Simulation summary

Zr2Gd6LaNaN10 (space group P-6m2, No. 187), He in an interstitial position | r2SCAN meta-GGA | binding energy (BE) of one additional He atom: -0.69 eV | relaxation volume of one He interstitial: 3.3 Å³ | He-induced change in net cell magnetic moment (one atom added): 0.00 Bohr magnetons
Ta4Ca2C5 (space group P-3m1, No. 164), He in an interstitial position | r2SCAN meta-GGA (remark: in a cell of 33 atoms) | binding energy (BE) of one additional He atom: -1.26 eV | relaxation volume of one He interstitial: 6.0 Å³
MnCa3N3 (space group R-3c, No. 167), He in an interstitial position | r2SCAN meta-GGA | binding energy (BE) of one additional He atom: -0.72 eV | relaxation volume of one He interstitial: 1.2 Å³ | He-induced change in net cell magnetic moment (one atom added): 0.00 Bohr magnetons
Zr3GaN2 (space group P63/mmc, No. 194), He in an interstitial position | r2SCAN meta-GGA | binding energy (BE) of one additional He atom: -1.83 eV | relaxation volume of one He interstitial: 5.4 Å³ | He-induced change in net cell magnetic moment (one atom added): 0.00 Bohr magnetons
Zr5Ge4 (space group P1, No. 1), He in an interstitial position | r2SCAN meta-GGA | binding energy (BE) of one additional He atom: -0.90 eV | relaxation volume of one He interstitial: 3.3 Å³ | He-induced change in net cell magnetic moment (one atom added): 0.25 Bohr magnetons
HfGa2NaSiN5 (space group Pm, No. 6), He in an interstitial position | r2SCAN meta-GGA | binding energy (BE) of one additional He atom: -0.86 eV | relaxation volume of one He interstitial: 3.6 Å³ | He-induced change in net cell magnetic moment (one atom added): 0.00 Bohr magnetons
Eu6Cl3F11 (space group Pm, No. 6), He in an interstitial position | r2SCAN meta-GGA | binding energy (BE) of one additional He atom: -0.08 eV | relaxation volume of one He interstitial: 1.6 Å³ | He-induced change in net cell magnetic moment (one atom added): 0.00 Bohr magnetons
Hf8SrC2N8 (space group P2/m, No. 10), He in an interstitial position | r2SCAN meta-GGA (remark: in a cell of 38 atoms) | binding energy (BE) of one additional He atom: -0.23 eV | relaxation volume of one He interstitial: 1.3 Å³